Task: estimate the TASK result for Si on Hf's site near the interface of HfO2 on Si(001) (4.1 Å inside the a-HfO2 layer, measured from interface 2 at the lower Si (001) face, site with 7 O neighbours) (remark: one site in one model; shallow levels aren't counted).
Answer: stable defect charge state q from VBM to CBM of Si 0.00 e

Q: What does r2SCAN meta-GGA give for an N dangling bond (back-bonded to two Si atoms) with added H near the Si3N4/Si(001) interface (in the amorphous Si3N4, 3.4 Å away from interface 1) (remark: one site in one model; shallow levels aren't counted; a lower structure may be missing)?
A: The stable defect charge state q from VBM to CBM of Si is 0.00 e.

Q: What does HISS give for near-interface O interstitial in SiO2/Si(110) (0.7 Å into the Si from interface 1, bonded to 2 Si at charge 0) (remark: one site in one model; shallow levels aren't counted)?
A: The stable defect charge state q from VBM to CBM of Si is 0.00 e.

Task: estimate the r2SCAN meta-GGA result for an O vacancy near the interface of Si4O5N2 on Si(001) (1.3 Å into the amorphous Si4O5N2 from interface 2, at a site bonded to 2 Si) (remark: one site in one model; shallow levels aren't counted).
Answer: stable defect charge state q from VBM to CBM of Si 0.00 e

Task: estimate the HSE06 hybrid DFT result for the O interstitial near the interfaces of a HfO2/SiO2/Si(110) gate stack (0.7 Å into the amorphous SiO2 from interface 3, the second interface of SiO2 with HfO2, bonded to 1 Hf + 1 O at charge 0, bonded to 3 Hf at charge -2) (remark: one site in one model; shallow levels aren't counted; the defect moves or rebonds away from this site; its depth differs with its charge).
Answer: stable defect charge state q from VBM to CBM of Si -2 e